PBEsol+DMFT at 600 K with U = 12 eV predicts that monoclinic CoLi2O3 (space group C2/m, monoclinic) (u: 12.0, double counting: following, kelvin: 600) has a DMFT magnetic-ion character of the band-edge states (lesser of the two edge values, 0 if there is no gap or a broad band defines it) of 75 %.

PBEsol+DMFT at 600 K gives Cs3NiO4 (space group P21/m) (double counting: following, kelvin: 600) a DMFT magnetic-ion character of the band-edge states (lesser of the two edge values, 0 if there is no gap or a broad band defines it) of 0.0 %.

PBEsol+DMFT at 600 K gives orthorhombic MnCa2O3 (space group Pmmn, orthorhombic) a DMFT magnetic-ion character of the band-edge states (lesser of the two edge values, 0 if there is no gap or a broad band defines it) of 11 % and a mean persistent Mn moment (DMFT) of 4.9 Bohr magnetons.

PBEsol+DMFT at 600 K gives K6VAsTe3 (space group P63mc) (double counting: following, kelvin: 600) a DMFT magnetic-ion character of the band-edge states (lesser of the two edge values, 0 if there is no gap or a broad band defines it) of 52 %.

PBEsol+DMFT at 600 K predicts that tetragonal CrLi3H2O2 (space group I4/mmm, tetragonal) (double counting: following, kelvin: 600) has a DMFT magnetic-ion character of the band-edge states (lesser of the two edge values, 0 if there is no gap or a broad band defines it) of 77 %.

PBEsol+DMFT at 600 K with a fixed double counting gives tetragonal SnPt3Co4 (space group P-4m2, tetragonal) (double counting: fixed, kelvin: 600) a DMFT magnetic-ion character of the band-edge states (lesser of the two edge values, 0 if there is no gap or a broad band defines it) of 0.0 % and a mean persistent Co moment (DMFT) of 1.3 Bohr magnetons.

PBEsol+DMFT at 300 K gives trigonal TiMnI4 (space group P-3m1, trigonal) (double counting: following, kelvin: 300) a DMFT magnetic-ion character of the band-edge states (lesser of the two edge values, 0 if there is no gap or a broad band defines it) of 89 %.

PBEsol+DMFT at 600 K predicts that cubic Mn4B6O13 (space group I-43m, cubic) (double counting: following, kelvin: 600) has a DMFT magnetic-ion character of the band-edge states (lesser of the two edge values, 0 if there is no gap or a broad band defines it) of 0.0 %.